## V3Cu (Cmmm, No. 65), (010) face, 5.8 Å thick film
HISS results
calculated band gap: 0.00 eV

## CaIn2Te3S (C2)
PET-MAD-S 1.6+D3(BJ) (machine-learned potential) results
maximum zone-centre phonon frequency ω_max of the modelled cell: 302.7 cm-1

## Au6Cu5In (P2/m), (001) surface, 6.6 Å film
r²SCAN results
remark: doubtful
electronic DOS in a window of about ±0.2 eV centered on the Fermi energy: 0.412 states/eV per atom

## zirconium silicate (I4_1/amd, No. 141), Li dopant on a Si site, 1 in every 6 substituted
HSE06 results
calculated maximum gap around the Fermi energy: 3.936 eV
calculated energy of the lowest unoccupied state relative to the highest occupied state: 0.000 eV
total spin magnetic moment of the cell: 3 Bohr magnetons
largest local spin magnetic moment μ_spin: 0.551 Bohr magnetons
experiment: undoped ZrSiO4 (body-centred tetragonal, I41/amd): band gap = 6.5 eV (approximate experimental value)